Simulation summary

PBE gives Zr₅TaC₄ (space group P3m1, #156) (at 4.5 GPa) a theoretical energy gap of 0.00 eV.

PBEsol predicts that spinel LiV₂O₄ (biaxially strained by +1.5% in the (001) plane, cell otherwise fixed) has a theoretical energy gap of 0.00 eV.

r2SCAN predicts that LaBC (space group I4mm, #107) has a theoretical energy gap of 0.00 eV.

PBE gives yttrium(III) phosphide (space group Fm-3m, #225) (lattice fixed to that of YAs) an avg. NN distance rNN of 2.913 Å and a mean distance d_avg of the 6 nearest atoms from the P site of 2.913 Å.

rev-vdW-DF2 gives GeBi2Sb2Te7 (space group P-3m1) (+3% biaxial strain in the (0001) plane, other dimensions held) (remark: doubtful) an elastic strain energy of 15.25 meV atom⁻¹.

r2SCAN predicts that CdSnSeTe (space group R3m, #160) (remark: doubtful: it includes the strain energy of another functional's geometry) has a formation energy from the elements of -0.41 eV atom⁻¹.

LDA predicts that MgZnGe₂O₆ (space group R3, #146) (remark: without LO-TO splitting) has a top zone-centre optical mode of 701 cm-1.

r2SCAN+rVV10 predicts that AuAg2PdIn (space group R3m) has an electronic density of states near the Fermi level (within about 0.2 eV) of 0.297 states/eV per atom.

SevenNet-l3i5 (machine-learned potential) predicts that MnCd₄S₅ (space group P3m1, #156) has an atomic volume of 25.4 A^3/atom.

PBE gives RuCu₃ (space group Fm-3m, #225) a softest optical mode frequency at q = 0 (negative if unstable) of 158.5 cm-1.

LDA gives ReMoSe₄ (space group P-6m2, #187) an electronic density of states near the Fermi level (within about 0.2 eV) of 0.560 states/eV per atom.

PBEsol gives SnMgO₂ (space group P2₁/m, #11) (under biaxial strain of -0.5% in the (001) plane) a theoretical energy gap of 1.68 eV.